According to PBEsol, GeSi2N4 in Pm (+3% biaxial strain in the (001) plane) has a calculated bandgap of 3.2 eV.

At the PBEsol level, orthorhombic Ca3ZnF8 in Cmmm (-2.4% equibiaxial strain in (100)) shows a calculated bandgap of 5.6 eV.